Computed values

We ran LDA on AlTaO4 [Cmmm] (remark: doubtful: it includes the strain energy of another functional's geometry) and found that its formation energy from the elements is -3.34 eV per atom. When simple cubic Sb (initially P21/m) is calculated with GGA-PBEsol, the bulk modulus B_0 is 63 GPa. In the lab, Sb (R-3m) shows a bulk modulus of 39.8 GPa. We ran GGA-PBE on monoclinic C3GeSi4 [Cm, #8] ([010] axis strained uniaxially by -0.75%) and found that its first-shell Si bond distance (max.) is 2.120 Å and its ⟨ε_⊥⟩ is 0.113 %. When hexagonal AlO6ScY2 [P-6m2, #187] ((0001) plane strained biaxially by +0.5%) is calculated with MACE-MPA-0 (machine-learned potential), the volume per atom is 13.0 A^3/atom. We ran BLYP on a sheet of VOBr and found that its computed energy gap is 0.00 eV. We ran GGA-PBEsol on a 2D sheet of GeSe (both in-plane lattice constants changed by +3%) and found that its frequency of the lowest Γ-point optical mode (negative values denote imaginary frequencies) is 66.57 cm^-1. When trigonal Al3AsP2 [P3m1, #156] is calculated with GW (G0W0 from PBE), the computed E_g^dir is 3.159 eV. We ran optB86b-vdW on a 2D sheet of HfS2Se6Sn3 (both in-plane lattice constants changed by +1.5%) and found that its valence band maximum below the vacuum level is 6.32 eV. When trigonal ordered Hg0.5Cd0.5S0.75Se0.25 [P3m1, #156] is calculated with PBE+D3, the frequency of the lowest Γ-point optical mode (negative values denote imaginary frequencies) is 19.93 cm^-1. We ran GGA-PBE on LiFe6Ge3Si [R3m] and found that its magnetic moment is 0.88 Bohr magnetons per atom. We ran GGA-PBEsol on monoclinic AlO3Sc [C2/m, #12] ((001) plane strained biaxially by +4.5%, remaining dimensions unchanged) and found that its mean nearest-neighbor separation is 1.864 Å, its smallest first-neighbour distance of scandium is 2.070 Å and its first-shell Sc bond distance (max.) is 2.291 Å. We ran r²SCAN on rhombohedral ordered Ta0.5Nb0.5Si [R-3m, #166] and found that its total DOS at the Fermi energy is 0.548 states/eV per atom and its mean Fermi velocity ⟨v_F⟩ is 6.039 10⁵ m/s. We ran GGA-PBE on orthorhombic MoRu3Si3Zr2 [Amm2, #38] (uniaxial strain ∥ [100]: +2%, transverse dimensions constant) and found that its DOS within ~0.2 eV of E_F is 0.589 states/eV per atom. We ran PBE+D3(BJ) on orthorhombic Au4CuIn2Sn [Pmm2, #25] (at a pressure of 16 GPa) and found that its DOS within ~0.2 eV of E_F is 0.306 states/eV per atom. We ran PBE+D3 on trigonal Te [P3121, #152] ([1-100] axis strained uniaxially by +2%) and found that its frequency of the lowest Γ-point optical mode (negative values denote imaginary frequencies) is 82.86 cm^-1. When tetragonal CrHgS4Sr2 [P4/mmm, #123] (under +4.5% shear between [001] and [100]) is calculated with GGA-PBEsol, the hole effective mass m_h* harmonically averaged over directions is 0.158 m₀, the largest single-site spin moment (m_max) is 2.801 μ_B, the strain-induced change in total energy is 0.240 meV per atom and the shearing stress (τ) is 0.081 GPa.